When SrRu₂O₆ (space group #162) ((10-10)-plane biaxial strain: -1.6%) is calculated with r2SCAN+rVV10, the ΔE vs. the undeformed cell is 2.645 meV/atom and the avg. in-plane stress (+ = tension) is -2.047 GPa.
When YScIn₂N₄ (space group #12) ((001) biaxial strain, ε_∥ = +2.4%, ε_⊥ = 0) is calculated with r2SCAN meta-GGA, the ΔE vs. the undeformed cell is 18.66 meV/atom and the avg. in-plane stress (+ = tension) is 9.113 GPa.
When MgSbO₂F (space group #11) (+2% uniaxial strain parallel to [001]) is calculated with vdW-DF, the ΔE vs. the undeformed cell is 0.977 meV/atom and the σ (uniaxial, tension positive) is 0.991 GPa.
We ran r2SCAN+rVV10 on MgTe (space group #166) (+1% uniaxial strain parallel to [11-20]) and found that its ΔE vs. the undeformed cell is 0.369 meV/atom and its σ (uniaxial, tension positive) is 0.351 GPa.
When Ba2AlNbO6 (space group Fm-3m) (+2.4% uniaxial strain along [111]) is calculated with r2SCAN meta-GGA, the ΔE vs. the undeformed cell is 7.141 meV/atom and the σ (uniaxial, tension positive) is 7.438 GPa.
We ran r2SCAN meta-GGA on Cs₃H₂F (space group #71) ((001)-plane biaxial strain: +0.75%) and found that its ΔE vs. the undeformed cell is 0.276 meV/atom and its avg. in-plane stress (+ = tension) is 0.192 GPa.
We ran r2SCAN meta-GGA on AlPS₃Se (space group #1) ((001)-plane biaxial strain: +1.6%) and found that its ΔE vs. the undeformed cell is 0.831 meV/atom and its avg. in-plane stress (+ = tension) is 0.352 GPa.
When monoclinic Cu₂GeS₃ (+1.6% uniaxial strain parallel to [001]) is calculated with r2SCAN+D3(BJ), the ΔE vs. the undeformed cell is 1.383 meV/atom and the σ (uniaxial, tension positive) is 1.547 GPa.
We ran GGA-PBEsol on In₃GaP₃Sb (space group #160) (-3% uniaxial strain parallel to [1-100]) and found that its ΔE vs. the undeformed cell is 6.361 meV/atom and its σ (uniaxial, tension positive) is -2.564 GPa.
When Ca₂Au₂AsP (space group #156) (+1.8% shear, axes [0001] and [11-20]) is calculated with PET-MAD-S 1.6 (machine-learned potential) (remark: doubtful), the ΔE vs. the undeformed cell is 0.546 meV/atom and the shear component of the stress tensor is 0.458 GPa.
When Ga2Al2P3Sb (space group R3m) (+4.5% shear strain between [0001] and [1-100]) is calculated with GFN1-xTB (tight binding), the ΔE vs. the undeformed cell is 4.069 meV/atom and the shear component of the stress tensor is 1.292 GPa.
When Cu₂CdSnTe₄ (space group #121) (-0.8% uniaxial strain parallel to [001]) is calculated with r2SCAN+rVV10, the ΔE vs. the undeformed cell is 0.208 meV/atom and the σ (uniaxial, tension positive) is -0.279 GPa.
When Al₄NAs₃ (space group #38) ((010)-plane biaxial strain: +2%) is calculated with r2SCAN-L, the ΔE vs. the undeformed cell is 7.195 meV/atom and the avg. in-plane stress (+ = tension) is 3.067 GPa.
When ZrSi₂C₃ (space group #44) (+1.5% uniaxial strain parallel to [010]) is calculated with AM05, the ΔE vs. the undeformed cell is 1.489 meV/atom and the σ (uniaxial, tension positive) is 2.716 GPa.
We ran r2SCAN meta-GGA on In₂AlP₂As (space group #156) ((0001)-plane biaxial strain: +1%) and found that its ΔE vs. the undeformed cell is 2.298 meV/atom and its avg. in-plane stress (+ = tension) is 1.490 GPa.
We ran PET-MAD-S 1.6 (machine-learned potential) on In₃GaN₄ (space group #121) ((001)-plane biaxial strain: +1%) and found that its ΔE vs. the undeformed cell is 1.391 meV/atom and its avg. in-plane stress (+ = tension) is 1.524 GPa.